DFT results

Compound & Symmetry & System & Theory & Remark & Result \\
\hline
amorphous 3:1:2 indium-gallium-zinc oxide & - & In atom (neighbours O at 2.13, 2.13, 2.20 and 2.33 Å; nearest metal Zn at 3.07 Å; 2.05 Å from the defect) with the most spin in its sphere at an O vacancy (charge +1; the missing O was bonded to 3 In; nearest metals In at 2.1 Å, In at 2.3 Å, In at 3.0 Å, Zn at 3.4 Å and Zn at 3.4 Å) & HSE06 on r²SCAN geometries & a learned potential made the glass; it may ionize in a larger cell; this form is never the stable one in HSE06 & s-orbital spin population in the atom's PAW sphere 0.163 electrons; p-orbital spin population in the atom's PAW sphere 0.077 electrons; net spin of d character in the atom's projector augmented-wave sphere 0.002 electrons \\
indium gallium zinc oxide (InGaZnO4) & P2/m, #10 & O(i)–Hf(In) center, Ga and Zn ordered in rows, charge 0, spin 1/2, on the In site with 6 O at a mean 2.19 Å, about Cs symmetry, nucleus: Ga with 5 O at 1.87 to 2.16 Å, 4.45 Å from the atom with the most spin, mean of 2 alike & DD-PBE0 on HSE06 geometries & this charge is never the stable one; the isotropic part lacks core polarization & ⁶⁹Ga isotropic hyperfine coupling -1.90 MHz; axial hyperfine coupling constant b of ⁶⁹Ga (with A∥ = a + 2b) 0.20 MHz \\
cyclo[C(CH(CH3)2)CH(O)CHC(CH3)CHCH]* + O* → cyclo[C(CH(CH3)2)CH(O)CHC(CH2)CHCH]* + OH* on Ru(0001) & - & - & RPBE//rev-vdW-DF2 & not checked against measurements & energy of reaction with all species adsorbed separately 0.13 eV \\
Mg_4 cluster on the clean Ti-terminated TiN(111) surface & - & most stable structure located, not reacted with the substrate & RPBE & the same calculation in r2SCAN+rVV10 missed its lab check; the program warned about an electronic state; the slab's magnetism may be an artefact & energy per atom to break the cluster up completely into isolated adatoms on the surface 0.09 eV; energy to remove one atom from the cluster as an isolated adatom 0.19 eV \\
amorphous 2:1:1 indium-gallium-zinc oxide & - & In atom (bonded to 5 O and 1 H; to 5 O without the defect; 1.82 Å from the defect) at an O vacancy holding one H (charge +1; as H on metal; the missing O was bonded to 1 In, 1 Ga and 2 Zn; nearest metals In at 1.9 Å, Zn at 2.0 Å, Zn at 2.1 Å, Ga at 2.2 Å and Ga at 3.6 Å) & HSE06 on r²SCAN geometries & such values missed their lab check, which had only other elements; a learned potential made the glass & nuclear quadrupole interaction constant C_Q(¹¹⁵In) -312 MHz \\
H-covered Si(001)-2×1, with its top layer of Ge & - & reaction H* + H* → H2(g) (recombinative desorption) at the two atoms of one dimer (Ge-H and Ge-H), periodic surface cell, 2.36 nm² & r²SCAN+rVV10 & this method missed its lab check on barriers & activation energy 2.28 eV; reverse barrier height with respect to the products in their adsorbed state 0.82 eV \\
freestanding (101)-oriented tetragonal Hf0.5Zr0.5O2 (P42/nmc) thin film with a thickness of 3 cation layers & - & pristine surface, alternating planes of hafnium and zirconium, indexed using lattice parameters 3.6, 3.6 and 5.2 Å & r²SCAN+rVV10 & this method missed its lab check; it may have no barrier to the lower form; only metastable & cation interlayer relaxation Δd_1,2 vs. bulk (counted from the higher-E_vac surface) -1.9 %; cation interlayer relaxation Δd_2,3 vs. bulk (counted from the higher-E_vac surface) -2.0 % \\
transition state of the gas-phase protolysis MoH2Cp2 + HCOOH → MoH2(HCOO)Cp + CpH & - & reaction in the triplet state & ωB97X-D3(BJ) & - & distance between the H and C atoms of the bond being made 1.41 Å; MBO of the forming H–C bond 0.44 \\
Si(110), with one H on each top Si atom & - & etch step (*Si)SiF3 + HF(g) + HF(g) → *SiH + HF(g) + SiF4(g) (HF breaking the last Si-Si back bond, with a second HF as the proton's relay; once the site has reacted with 2 HF), 1.25 nm² cell & transition-state theory on HSE06-D3(BJ)//r²SCAN+rVV10 & r2SCAN+rVV10 missed its lab check on barriers & log10 of the rate constant in s⁻¹ for reaction from the adsorbed state at 25 °C -18.3; log10 of the rate constant in s⁻¹ for reaction from the adsorbed state at 250 °C -4.7; log10 of the rate constant in s⁻¹ for reaction from the adsorbed state at 600 °C 2.6 \\
polar orthorhombic (Pca21) HfO2 with Ce on 6.25% of the cation sites & - & (001) film at -2% biaxial strain, one quasi-random Hf30Ce2O64 cell, single domain, axis 1 the long one and 3 along the polarization as counted from fluorite & DFT (LDA) & not checked against measurements & elastic constant C44 96 GPa; elastic constant C55 104 GPa; elastic constant C66 151 GPa \\
initially bare (10-10)-oriented AlN after a surface uptake of 9.7 × 10¹⁴ HBr/cm² & - & removal of one surface atom as NH3(g), 0.93 nm^2 surface supercell & rev-vdW-DF2//r²SCAN+rVV10 & not checked against measurements; a rebuilt layer, which a real surface needn't reach; an upper bound & energy required for removal at the least strongly held site found, any ligands being taken from the surface 2.92 eV \\
amorphous GaZnO_x (Ga/Zn = 1/2) & - & O atom (neighbours Ga at 1.86 Å (which has 4 O), Zn at 1.92 Å (4 O), Zn at 2.15 Å (4 O), Zn at 2.27 Å (4 O); 2.61 Å from the defect) at an O vacancy (charge +1; the missing O was bonded to 4 Zn; nearest metals Zn at 1.7 Å, Zn at 2.1 Å, Zn at 2.1 Å, Zn at 2.6 Å and Zn at 3.2 Å) & DFT-r2SCAN & not checked against measurements; a learned potential made the glass; this form is never the stable one in HSE06 & ¹⁷O a_iso -92.0 MHz; ¹⁷O hyperfine principal value (smallest in magnitude) -85.0 MHz; oxygen-17 principal hyperfine parameter A of intermediate magnitude -85.0 MHz; ¹⁷O hyperfine coupling Azz (largest-magnitude principal value) -106 MHz \\